Simulation summary

| Compound | Space group | Case | Theory | Net moment [μB per atom] |
|---|---|---|---|---|
| Co₂Au₂TeO₆ | C2/m | +4.5% biaxial strain parallel to (010) | HSE06 | 0.55 |
| V2TiS4Se2 | P3m1 | on the lattice of V2CrS4Se2 | HSE06 | 0.21 |